{"formula": "otherwise H-covered Si(001)-2×1", "case": "reaction SnH4(g) → SnH3* + H* (dissociative adsorption) at neighbouring atoms of two dimers in one row (bare Si and bare Si), 2.36 nm² cell", "xc": "r2SCAN+rVV10", "Sn-Si internuclear distance across the new bond in the optimized product structure [angstrom]": 2.57, "H-Si internuclear distance across the new bond in the optimized product structure [angstrom]": 1.49}